Simulation summary

Compound & Symmetry & Functional & Formation energy [eV/atom] \\
\hline
AlHPRb & P6$_3$mc, hexagonal & DFT (PBEsol) & -0.5 \\